First-principles data

The reaction [C5H9O2]* + MoO2Cl2 → Cl* + [C5H9O2]MoO2Cl at a full inhibitor layer of pivalic acid (bound by tBuCOOH + OH* → C5H9O2* + H2O; 3.6 per nm²), less one molecule per cell, on a-Al₂O₃ with an OH site density of 7.2 sites/nm² (1.11 nm² cell) was studied in r²SCAN+rVV10 (remark: not checked against measurements; from a constrained structure, not a true saddle; one patch of a glass that a learned potential made; the products lie above the transition state; the slab has a lower form), where its apparent barrier (transition state vs. separated reactants) equals 0.83 eV.

Within PBEsol, Y-doped wurtzite AlN with Y on 33.3% of cation sites ((0001) film at +2% biaxial strain, one quasi-random Al32Y16N48 cell) (remark: not checked against measurements) is found to have a basal-plane static dielectric constant at fixed strain of 11.28 and a static dielectric constant parallel to c at constant strain, ε∥^S of 15.79.

the insertion SiH₃N(CH₃)₂(g) + SiF₂(g) → CH₃N(CH₃)SiH₂SiHF₂(g) was studied in transition-state theory with Eckart tunneling on PW6B95-D3(BJ)//ωB97X-D3(BJ) (remark: the same calculation in ωB97M-V missed its lab check on rates; may be far slower at low pressure), where its log10(k∞/cm³ molecule⁻¹ s⁻¹) at 100 °C equals -23.2, its log10(k∞/cm³ molecule⁻¹ s⁻¹) at 200 °C equals -21.5, its log10(k∞/cm³ molecule⁻¹ s⁻¹) at 300 °C equals -20.3 and its log10(k∞/cm³ molecule⁻¹ s⁻¹) at 400 °C equals -19.4.

Cd_Nb at the (112) CTB in Nb (Im-3m) (after sliding sideways from the ideal structure) was studied in r2SCAN, where its Bader charge of Cd at the site nearest the fault plane equals -0.78 e, its nearest-neighbor distance of Cd on the site nearest the fault plane equals 2.895 Å, its Q_Bader(Cd), far from the fault equals -0.80 e, its Cd nearest-neighbour distance far from the fault plane equals 2.939 Å and its relaxation volume at a bulk-like site far from the fault plane equals 1.7 Å^3.

gaseous TaCl5(NMe3) (name: pentachloro(trimethylamine)tantalum) was studied in ωB97X-D3(BJ), where its maximum Cl–Ta–N valence angle equals 175 deg.

gaseous TeO2 (name: tellurium dioxide) was studied in PBE0-D3(BJ)//ωB97X-D3(BJ) (remark: this method's mean absolute error is over its lab check's limit), where its adiabatic electron affinity (EA_a) equals 2.32 eV.

An O atom (bonded to 4 In; 3.00 Å from the defect) at interstitial H (charge +1; as a hydroxyl; nearest metals In at 2.4 Å, In at 2.6 Å, In at 2.7 Å, In at 2.7 Å and Ga at 2.9 Å) in amorphous In-Ga oxide (In:Ga = 2:1) was studied in HSE06 on r²SCAN geometries (remark: such values missed their lab check; a learned potential made the glass), where its ¹⁷O quadrupolar coupling constant C_Q equals 3.05 MHz.

Within RPBE//r²SCAN+rVV10, the reaction Hf(NMe2)4 → C8H23HfN4* + H* (by C-H scission; Hf(NMe2)4 = tetrakis(dimethylamido)hafnium) on bare WC(0001), ending in W (0.88 nm² cell) (remark: r2SCAN+rVV10 missed its lab check on barriers; crowded by its periodic images) is found to have an ETS − EIS, with the adsorbed state as initial state (IS) of 0.67 eV and an apparent barrier (transition state vs. separated reactants) of 0.45 eV.

Within r²SCAN+rVV10//rev-vdW-DF2, the reaction Mo((CH3)3CN)(NH)* → Mo((CH3)3CNH)N* on Mo/N-terminated β-Mo2N(001) (remark: the same calculation in rev-vdW-DF2 missed its lab check; the program warned about an electronic state) is found to have a barrier height from the adsorbed reactant to the transition state of 2.83 eV.

wurtzite Al0.75Sc0.25N with B on 8.33% of the cation sites ((0001) film at +2% biaxial strain, one quasi-random Al32Sc12B4N48 cell, uniform polarization reversal through the layered hexagonal structure) was studied in r²SCAN+rVV10 (remark: not checked against measurements), where its polarization reversal barrier equals 141.7 meV per formula unit and its reaction energy of polarization switching, E_final − E_initial, without dopant rearrangement equals 8.3 meV per formula unit.

Within HSE06, Pca2_1 HfO₂:(Al,Si) with 12.5% Al and 6.25% Si on the cation sublattice and 3.12% charge-compensating V_O on the O sublattice (stress-free, one quasi-random Hf26Al4Si2O62 cell) (remark: not checked against measurements; the polar phase is strongly distorted) is found to have a theoretical band gap (counting any defect levels) of 5.6 eV.

An O atom (of a hydroxyl; neighbours In at 2.12 Å (which has 6 O), In at 2.27 Å (5 O), In at 2.31 Å (6 O); H at 1.002 Å; 1.0 Å from the defect) at interstitial H (charge +1; as a hydroxyl; nearest metals In at 2.7 Å, In at 2.7 Å, In at 2.8 Å, In at 2.8 Å and In at 2.9 Å) in a-In–Ga–Zn–O with cation ratio In:Ga:Zn = 10:1:1 was studied in r2SCAN (remark: not checked against measurements; a learned potential made the glass; without the cell's charged background, about 0.2 eV higher per unit of positive charge; with the core hole its sign may differ), where its initial-state O 1s core-level shift (CLS) from the mean O binding energy in the defect-free film equals 1.02 eV and its initial-state chemical shift of the O 1s XPS binding energy from the same atom's defect-free value equals 1.50 eV.

the reaction Ta(N(CH3)2)4(NH)* → Ta(HN(CH3)2)(N(CH3)2)3N* on N-terminated ε-TaN(10-11) was studied in rev-vdW-DF2, where its dTS(N-H), breaking bond equals 1.22 Å, its N···H distance in the TS geometry (bond making) equals 1.39 Å, its abs(ν_imag) at the TS, rigid slab equals 1120 cm-1, its net adsorbate charge at the transition state from Bader analysis equals -0.71 e and its zero-point vibrational energy correction to the forward reaction barrier equals -0.11 eV.

Within r2SCAN, an O atom (bonded to 1 Ga and 3 Zn; 3.51 Å from the defect) at an O vacancy holding one H (charge -1; as H on metal; the missing O was bonded to 3 Ga; nearest metals Ga at 1.8 Å, Ga at 2.0 Å, Ga at 2.3 Å, In at 2.8 Å and Ga at 2.9 Å) in amorphous In-Ga-Zn oxide (In:Ga:Zn = 1:4:1) (remark: not checked against measurements; a learned potential made the glass; metals trap two of the electrons, and in HSE06 such forms are almost never as stable as charge +1; includes a lasting rearrangement of the glass; without the cell's charged background, about 0.2 eV higher per unit of positive charge; with the core hole its sign may differ) is found to have an initial-state O 1s core-level shift (CLS) from the mean O binding energy in the defect-free film of -0.07 eV and an initial-state chemical shift of the O 1s XPS binding energy from the same atom's defect-free value of -0.10 eV.

Within HSE06 ΔSCF, a Ga atom (bonded to 6 O at 1.95 to 2.05 Å; 4.0 Å into the amorphous In3GaZn2O8 from the interface) in a stack of a-HfO₂/a-In₃GaZn₂O₈ stack (remark: atoms' shifts narrowly missed their lab check; one small model of the interface) is found to have a ΔBE(Ga 2p) vs. the amorphous In₃GaZn₂O₈ interior mean of 0.07 eV.

Within HSE06, an O vacancy in amorphous In-Ga-Zn oxide (In:Ga:Zn = 3:2:1) (mean over 4 sites with 2 In + 1 Ga + 1 Zn around the O site) (remark: a learned potential made the glass; not checked against measurements) is found to have a lowest single-hop vacancy migration barrier, charge +2 of 0.60 eV.

Within optB88-vdW//r²SCAN+rVV10, tetrakis(dimethylamido)hafnium adsorbed on a full inhibitor layer of 1,3-dimethylimidazol-2-ylidene (bound by IMe + H* → C5H9N2*; 0.7 per nm²) on a-SiO₂ with an OH site density of 4.1 sites/nm² (1.45 nm² cell) (remark: not checked against measurements; includes a rearrangement of the surface; one patch of a glass that a learned potential made; the slab has a lower form) is found to have an E_ads of the molecule (negative = bound) of -1.47 eV.

an isolated neutral Cr–Hf atom pair (lowest electronic state found, spin-unrestricted) was studied in scalar-relativistic r²SCAN, where its expectation value of the S² operator with the atoms 0.7 Å apart equals 0.00, its expectation value of the S² operator with the atoms 0.8 Å apart equals 0.00, its expectation value of the S² operator with the atoms 0.9 Å apart equals 0.00, its expectation value of the S² operator with the atoms 1 Å apart equals 0.00, its expectation value of the S² operator with the atoms 1.1 Å apart equals 0.00 and its expectation value of the S² operator with the atoms 1.2 Å apart equals 0.00.

Within optB88-vdW//rev-vdW-DF2, the reaction AlH(N(CH3)2)2* → AlH(N(CH3)2)* + N(CH3)2* on Al/Sc-terminated Al3Sc(111) (remark: this method puts whole depositions too far uphill) is found to have a reaction energy with each species adsorbed separately of 0.22 eV.

Within detailed balance with unit sticking on r²SCAN+rVV10//rev-vdW-DF2, SiCl₂I₂* on Ni/Si-terminated NiSi(111) (remark: the same calculation in rev-vdW-DF2 missed its lab check on binding energies) is found to have a log10 of the rate constant for desorption in s⁻¹ at 200 °C of 10.2, a log10 of the rate constant for desorption in s⁻¹ at 300 °C of 11.3 and a log10 of the rate constant for desorption in s⁻¹ at 400 °C of 12.1.

An O atom (neighbours Zn at 1.95 Å (which has 4 O), Ga at 2.14 Å (5 O), In at 2.19 Å (6 O), In at 2.24 Å (6 O); H at 2.24 Å; 2.24 Å from the defect) at interstitial H (charge 0; as H on metal; nearest metals Zn at 1.7 Å, In at 2.6 Å, In at 2.7 Å, Zn at 3.0 Å and Ga at 3.0 Å) in a-In–Ga–Zn–O with cation ratio In:Ga:Zn = 3:1:2 was studied in HSE06 on r²SCAN geometries (remark: a learned potential made the glass; the structure isn't a minimum in HSE06; this form is never the stable one in HSE06), where its integrated s spin density within the atom's PAW sphere equals 0.005 electrons and its l = 1 projected spin population in the atom's PAW augmentation sphere equals 0.083 electrons.

The reaction O-H* + Hf(OtBu)4 → O-Hf(OtBu)3* + tBuOH (Hf(OtBu)4 = tetrakis(tert-butoxo)hafnium) on β-Si₃N₄(0001) with 6.0 × 10¹⁴ cm⁻² OH and 6.0 × 10¹⁴ cm⁻² NH (1.50 nm² cell) was studied in r²SCAN+rVV10 (remark: the slab has a lower form), where its dTS(H–O) of the bond formed in the reaction equals 1.24 Å, its dTS(Hf–O) of the bond formed in the reaction equals 2.40 Å, its dTS(O–H) of the bond cleaved in the reaction equals 1.18 Å, its dTS(Hf–O) of the bond cleaved in the reaction equals 2.09 Å, its TS imaginary frequency (lower bound) equals 780 cm-1 and its zero-point energy correction to the transition-state energy relative to the separated reactants equals 0.03 eV.

A H interstitial defect adjacent to an As-on-N substitution in wurtzite GaN (P6₃mc) (charge +1, Cs symmetry, local vibrational mode: the highest of 4, mainly a stretch of N-H) was studied in r2SCAN (remark: the neighbours' giving way would lower it by roughly 2%), where its v = 0 → 1 transition wavenumber in this mode's one-dimensional anharmonic potential equals 2896 cm-1, its anharmonic first-overtone frequency equals 5535 cm-1, its anharmonic fundamental wavenumber with deuterium substituted for hydrogen equals 2164 cm-1, its frequency ratio r = ω_H/ωD including anharmonicity equals 1.338 and its relative frequency shift due to anharmonicity Δν_anh/ν_harm equals -7.7 %.

Ag₂SrGe₂ (I4/mmm) was studied in r²SCAN+SOC + Boltzmann transport (remark: the same calculation in r2SCAN missed its lab check), where its a-axis phonon-limited resistivity at 673 K equals 36.8 μΩ·cm, its ρph along the c axis at 673 K equals 21.2 μΩ·cm and its average electrical resistivity over crystal directions at 673 K, phonon scattering only equals 29.5 μΩ·cm.

Within rev-vdW-DF2, adsorbed SiF₂CH₃ on the Mo–Si-terminated t-MoSi₂(110) surface (t = tetragonal) (remark: this method missed its lab check) is found to have an energy of formation from CH₄(g), SiH₄(g), HF(g) and H₂(g) of -3.27 eV.

A Sn-on-P substitution in zinc-blende InP (charge -1, no free-carrier scattering, 1e20 defects/cm³, 300 K, relaxation-time approximation) was studied in r²SCAN + T-matrix and Boltzmann transport (remark: this method missed its lab check on dopants that give free carriers; the defect's scattering is probably a little low), where its upper cutoff frequency for 50% of the cumulative phonon thermal conductivity equals 1.2 THz and its MFP below which phonons contribute 50% of the lattice thermal conductivity equals 240 nm.

Interstitial H in AlSb (F-43m) (charge -1, no free-carrier scattering) was studied in HSE06 (partly with r²SCAN force constants) + T-matrix and Boltzmann transport (remark: the same calculation in r2SCAN missed its lab check on dopants that give free carriers; the defect's scattering is probably a little low; rough, as an atom is too loosely held to be harmonic), where its critical defect concentration for a 10% drop in κL at 300 K equals 4e+18 per cm³ and its critical defect concentration for a 50% drop in κL at 300 K equals 5.6e+19 per cm³.

Within r2SCAN, a Sn-on-P substitution in cubic AlP (charge -1) is found to have a direction-independent on-site spring constant k of tin of 12.5 eV/Å².

NH₃ on O-precovered Mo(110) (10.7 O/nm²) (1.12 nm² cell) was studied in rev-vdW-DF2 (remark: this method missed its lab check on clean surfaces; the layer has a lower arrangement that the search missed), where its adsorption energy (negative values indicate binding) equals -1.38 eV and its change in adsorption energy relative to the clean surface (positive = weaker binding) equals -0.26 eV.

a single Pt adatom on Ru(0001) was studied in RPBE (remark: the same calculation in r2SCAN+rVV10 missed its lab check on barriers), where its activation energy for adatom hopping along the easiest direction equals 0.235 eV.

Within HSE06 + Boltzmann transport with a constant mean free path, Sn₂Ni₄Sr (I4/mcm) (r2SCAN structure) (remark: the same calculation in r2SCAN missed its lab check) is found to have a weak-field ordinary Hall coefficient at 295 K with the magnetic field along the a axis of -0.433 ×10⁻¹⁰ m³/C, an ordinary weak-field Hall coefficient at 295 K with the field along the c axis (negative for electron-like carriers) of -1.57 ×10⁻¹⁰ m³/C and an orientationally averaged weak-field ordinary Hall coefficient at 295 K of -0.812 ×10⁻¹⁰ m³/C.

An O atom (bonded to 2 Si of the surface) of reacted MeSO3H (split into CH4O2S (with no bond to the surface) and O (on Si)) on (OH + H)/Si(100)-(2×1) (one pair per dimer, all OH on one side of the row) (coverage 0.85 per nm²) was studied in PBEsol ΔSCF on r²SCAN+rVV10 geometries (remark: not checked against measurements; other products may be lower), where its O 1s core-level shift vs. S-bonded O in gaseous MeSO3H equals -2.76 eV.